* Ti2FePtSb2 (space group I-42d), (110) slab, 4.3 Å film: PBEsol surface energy σ 1.7 J/m²
* KRbAl2As2O (space group P-1): PBEsol (remark: doubtful) reciprocal of the direction-averaged inverse hole effective mass 0.429 m₀
* RbSr2BiO5 (space group Immm), (100) surface, 6.3 Å film: r2SCAN surface energy σ 0.8 J/m²
* indium vanadate-V, Ti_{In} defect, 1 in 4: PBEsol+DMFT long-time d-shell moment in the paramagnet (maximum over sites) 0.943 μB, largest instantaneous d-shell magnetic moment 1.582 μB
* Zr5V2C2N5 (space group P1), neutral Va_{N} defect (site 2 of 5), 28-atom cell: r2SCAN avg. 1NN radial relaxation around the defect (+ outward, − inward) 0.083 Å
* Cu3Zn (space group C2/m), neutral Cu_{Zn} defect, 32-atom cell, Zn-rich: HSE06 (remark: doubtful: it includes the strain energy of another functional's geometry) E_f 0.4 eV
* Ca2Au3Bi (space group P6/mmm): mBEEF (remark: doubtful: it includes the strain energy of another functional's geometry) formation energy per atom -0.8 eV per atom
* CaZrSi2O7 (space group C2), B_{Si} defect, 1 in 6: r2SCAN energy of substitution 4.4 eV
* SrRh6Ge3Si (space group P-6m2), neutral Si_{i} defect, 33-atom cell, from the pure elements: PBEsol E_f 2.1 eV
* CaNi2In2 (space group I4/mmm), (100) slab, 4.3 Å film: HISS density of states within about 0.2 eV of the Fermi energy 0.542 states/eV per atom
* MnZn2O3 (space group Cc), neutral Zn vacancy (site 2 of 2), 36-atom cell: r²SCANh calculated largest energy gap near the Fermi level 0.990 eV, calculated energy separation between the highest filled and lowest empty states 0.990 eV, total spin moment per cell 2 μB, maximum site-projected spin moment 4.202 μB
* Bi2Se2ClI (space group P3m1), Ti_{Bi} defect (6-fold site), 1 in 8: r²SCAN+D3(BJ) total spin moment per cell 1 μB, maximum site-projected spin moment 0.899 μB
* Y2IrSi (space group C2), Ag_{Ir} defect, 1 in 7: PBEsol density of states within about 0.4 eV of the Fermi energy 0.748 states/eV per atom
* La3BiSe2 (space group P-3m1): SevenNet-l3i5 (machine-learned potential) (remark: without LO-TO splitting) highest phonon wavenumber at q = 0 (without LO–TO splitting) 164 cm-1
* ZrTi2Mo (space group P4/mmm): PBEsol+DMFT long-time d-shell moment in the paramagnet (maximum over sites) 0.159 μB, largest instantaneous d-shell magnetic moment 1.757 μB
* Ti6CO2 (space group Pnnm), (001) surface, 17.8 Å film: PBEsol E_vac − EF 3.2 eV
* NaNiF3 (sodium nickel fluoride) (space group Cmcm), neutral Va_{F} defect (site 2 of 2), 30-atom cell: HSEsol (remark: not the ground state) calculated largest energy gap near the Fermi level 2.288 eV, calculated energy separation between the highest filled and lowest empty states 2.288 eV, total spin moment per cell 11 μB, maximum site-projected spin moment 1.781 μB
* Co4Zn (space group I4/m): PBEsol lowest zone-centre optic mode frequency (negative when imaginary) 180.9 cm-1
* gamma-titanium aluminide, neutral Va_{Al} defect, 32-atom cell, Al-rich: PBEsol E_f 2.8 eV
* Y4SbBi3 (space group P2/c): PBEsol formation energy per atom -1.0 eV per atom
* HgZn2S3, film with its surfaces parallel to the (11-20) planes, about 8 Å thick (on the ordered crystal's own axes): PBEsol conduction band minimum below the vacuum level 4.3 eV
* SrCuGaN (space group P4/nmm), (100) slab, 11.2 Å film: HSE06 (remark: doubtful: it includes the strain energy of another functional's geometry) surface energy σ 0.9 J/m²
* B2 PdCu (space group Pm-3m), Lu substituting for Pd, 1 in 16: OFR2 density of states within about 0.4 eV of the Fermi energy 0.496 states/eV per atom
* tetragonal Pt3Al (space group P4/mbm), Au_{Pt} defect (site 2 of 3), 1 in 24: HSE06 density of states within about 0.4 eV of the Fermi energy 0.384 states/eV per atom
* HgZn3STe3 (space group Amm2): HSE06 cell length a 4.314 Å, cell length b 8.581 Å, c lattice constant 12.15 Å, crystallographic density Dx 5.993 g/cc, mean nearest-neighbour distance 2.533 Å, minimum interatomic distance 2.374 Å
* CaF2-type nickel disilicide, Mg_{Si} defect, 1 in 32: HSE06 (remark: doubtful) density of states within about 0.4 eV of the Fermi energy 0.230 states/eV per atom
* BaIrZnIn (space group R3m), neutral Ba_{i} defect, 32-atom cell: r2SCAN max. displacement of host atoms 0.440 Å
* RbI3 (rubidium triiodide) (space group Pnma), Cs_{Rb} defect, 1 in 8: GW (G0W0 from r²SCAN) calculated largest energy gap near the Fermi level 3.764 eV, calculated energy separation between the highest filled and lowest empty states 3.764 eV
* Y9Al3SO2 (space group P-3m1): PBEsol bulk modulus B 84 GPa
* SrZnBiF (space group P4/nmm), Sn_{Bi} defect, 1 in 8: HSE06 calculated largest energy gap near the Fermi level 0.236 eV, calculated energy separation between the highest filled and lowest empty states 0.000 eV
* InGaSSe2 (space group R3m), sheet, 1 layer: vdW-DF2 cleavage energy 0.3 J/m²
* Mn5B3 (space group Fmmm), neutral Va_{B} defect (10-fold site), 32-atom cell, Mn-rich: MACE-MPA-0 (machine-learned potential) E_f 1.0 eV